1. substitutional nitrogen (N_O) near the interface in an amorphous Al2O3-on-InGaZn4O7 stack, both layers amorphous, interface 1, depth 2.3 Å into a-Al2O3, 4 aluminum neighbors: r²SCAN (remark: one site in one model; a metastable level in HSE06; the glass itself may hold the carrier; includes a wider rearrangement of the stack; not converged with the cell's size; its depth differs with its charge; the same calculation in HSE06 missed its lab check) ε(+2/+1) − E_VBM, a-InGaZn4O7 0.67 eV
2. substitutional scandium (Sc_Hf) near the interface in an amorphous HfO2-on-InGaZn4O7 stack, both layers amorphous, interface 1, depth 0.7 Å into a-HfO2, 5 oxygen neighbors: r²SCAN (remark: one site in one model; a metastable level in HSE06; the same calculation in HSE06 missed its lab check) ε(0/-1) − E_VBM, a-InGaZn4O7 0.66 eV